crystal & space group & system & method & remark & result \\
\hline
Ba$_6$IrPt$_2$ & R-3, no. 148 & Ca substituting for Ba, 1 in every 24 substituted & vdW-DF-C09 & - & density of states N(E) averaged over approximately E$_F$ ± 0.4 eV 0.600 states/eV per atom \\
HfCoGe & P4/nmm & Ga substituting for Ge, 1 in 8 & BEEF-vdW & - & density of states N(E) averaged over approximately E$_F$ ± 0.4 eV 0.728 states/eV per atom \\
Nb5Cu4Si4 & I4/m & Pb substituting for Si, 1 in 12 & r2SCAN+SOC & - & density of states N(E) averaged over approximately E$_F$ ± 0.4 eV 0.326 states/eV per atom \\
CaV$_2$B$_6$ & Immm, no. 71 & - & PBEsol & - & density of states N(E) averaged over approximately E$_F$ ± 0.4 eV 0.295 states/eV per atom; G$_{Hill}$ 170.9 GPa; E$_{Hill}$ 402.8 GPa; highest phonon frequency at q = 0 for the cell used in the calculation 892.2 cm^-1; ν$_{VRH}$ 0.178; longitudinal wave velocity of the polycrystalline aggregate 10.43 km/s \\
Ir$_4$Ni & C2/m, no. 12 & Cu substituting for Ir, 1 in every 24 substituted & r2SCAN & - & density of states N(E) averaged over approximately E$_F$ ± 0.4 eV 1.113 states/eV per atom \\
K$_2$Sc$_2$Bi$_2$Se & I4/mmm, no. 139 & neutral Se vacancy, supercell of 35 atoms & r2SCAN+rVV10+SOC & - & density of states N(E) averaged over approximately E$_F$ ± 0.4 eV 0.287 states/eV per atom \\
YbCu4Cd & F-43m & - & PBEsol+SOC & doubtful & density of states N(E) averaged over approximately E$_F$ ± 0.4 eV 1.752 states/eV per atom \\
Ti3VAl2C2 & P-3m1 & - & MS-B86bl & - & density of states N(E) averaged over approximately E$_F$ ± 0.4 eV 0.428 states/eV per atom \\